MnSbS₂Cl (space group Pnma, no. 62) by r2SCAN (remark: not the ground state) -> maximum local spin moment 4.494 Bohr magnetons
Cd3Zn2Se2Te3 (space group R3m), (11-20) surface, 6.5 Å film by r2SCAN -> E_vac − E_CBM 3.71 eV
InNa₃P₂O₈ (space group C2/m, no. 12), substitutional Se on the O site (Se_O) (site 3 of 3), 1 in 24 by LDA (remark: doubtful: it includes the strain energy of another functional's geometry) -> ΔE_sub 4.48 eV
PdNiAuIn2 (space group P3m1), (11-20) surface, 6.5 Å film by r2SCAN -> mean nearest-neighbor separation 2.639 Å, slab thickness between the outermost nuclei 4.611 Å, separation of the closest pair of atoms 2.510 Å
WSSe (space group Pm), neutral S vacancy (site 1 of 4), 24-atom cell by r²SCAN+D3(BJ) -> average outward displacement of the defect's nearest neighbors -0.043 Å, largest displacement magnitude among host-lattice atoms 0.052 Å
AgBa₂O₄ (space group I4/mmm, no. 139), (001) surface plane, 12.9 Å film by LDA (remark: doubtful: it includes the strain energy of another functional's geometry) -> specific surface energy 0.70 J/m^2
Nb3In (space group Pm-3n), Fe substituting for Nb, 1 in 24 by HISS -> N(E) within ~0.4 eV of EF 0.724 states/eV per atom, spin polarization near EF -1.87 %, maximum local spin moment 3.473 Bohr magnetons
AlZn₂Ti₅ (space group I4/mmm, no. 139) by r2SCAN -> lattice constant a 3.997 Å, c-axis length 15.91 Å
Al5Si (space group P31m), Ga substituting for Si, 1 in 12 by r2SCAN -> atomic volume change ΔΩ/Ω0 0.409 %
OsRbCsO₄ (space group I-4, no. 82) by r2SCAN -> conduction-band effective mass 3.29 m_0
Al₂FeMn, film, in (110) orientation,, about 8 Å thick by r2SCAN (remark: doubtful) -> WF 4.56 eV
CuPt-ordered Ga₂PAs, (11-20) surface plane, 3.9 Å film by HSEsol -> E_vac − E_CBM 3.48 eV
cubic ZnS, boron atom occupying a zinc lattice site, substitution level 1/27 by PBEsol -> calculated largest spacing between adjacent energy levels near the Fermi level 1.953 eV, calculated HOMO-LUMO gap 0.000 eV; vs lab value: undoped ZnS (β, F-43m): band gap = 3.54 eV (300 K)
AlAu₂Sr₂ (space group Fdd2, no. 43), (100) surface plane, 10.8 Å film by HSE06 -> calculated bandgap energy 0.00 eV
Sn₂Pb₃Se₂Te₃ (space group C2/m, no. 12), (100) surface plane, 12.8 Å film by HSE06 -> calculated minimum direct energy gap 0.773 eV
CuAuLaCa (space group F-43m, no. 216), substitutional Y on the Ca site (Y_Ca), 1 in 8 by vdW-DF3-opt1 (remark: doubtful: it includes the strain energy of another functional's geometry) -> ΔE_sub -0.01 eV
RuSrBa₂O₆ (space group R-3, no. 148), substitutional F on the O site (F_O), 1 in 18 by PBEsol (remark: not the ground state) -> lattice constant a 6.011 Å, c-axis length 14.59 Å, mean nearest-neighbor distance dNN of the dopant site 2.185 Å, atomic volume change ΔΩ/Ω0 0.771 %
NaBGeO₄ (space group I-4, no. 82) by HSE06 -> mean atomic volume 11.5 A^3/atom
Y5SiSe5 (space group C2/m), (100) surface, 12.1 Å film by r2SCAN -> specific surface energy 1.25 J/m^2
PdPt₈CaSr₂ (space group C2/m, no. 12), neutral vacancy on the Pt sublattice (V_Pt) (7-fold site), 36-atom cell, from the pure elements by vdW-DF2 (remark: doubtful: it includes the strain energy of another functional's geometry) -> ΔEf 0.65 eV
ScWN3 (space group P21/m) by PBEsol -> bulk elastic modulus 140 GPa
Cu₃Ag₇ (space group Amm2, no. 38), (010) surface plane, 6.0 Å film by HSE06 -> WF 4.16 eV
BiIn₁₇As₁₈ (space group R3m, no. 160) by r²SCAN+D3(BJ) (remark: doubtful) -> maximum local spin moment 0.023 Bohr magnetons
MoV₃B₄ (space group Pm, no. 6) by r2SCAN -> average bond length from V to its 7 closest atoms 2.266 Å, average bond length from Mo to its 7 closest atoms 2.302 Å